Q: What does HSE06-D3(BJ)//r2SCAN+rVV10 give for the reaction Hf(Me2amd)3* + F* → HfF(Me2amd)3(g) (Me2amd = N,N'-dimethylacetamidinate) at the added Hf atom (originally bonded to 6 F) on (100) surface of HfF4 with one extra HfF4 unit (in-plane supercell area: 1.52 nm2) (remark: not checked against measurements; a state may be metastable)?
A: The energy cost of releasing the etch product from the surface into the gas phase is 3.40 eV.